When silver interfacial diffusion at the coincidence-lattice interface of Cu(111) against Si3N4(0001) in its β phase (9:1 supercell match, relative rotation 0°, with the strain (-0.3% and -0.3%) applied to Si3N4) is calculated with r2SCAN meta-GGA (remark: this method missed its lab check; an idealized interface), the Q = E_f + Em along [-101] (E_f = 0 if no defect must form) is 1.63 eV and the Q = E_f + Em along [1-21] (E_f = 0 if no defect must form) is 1.63 eV.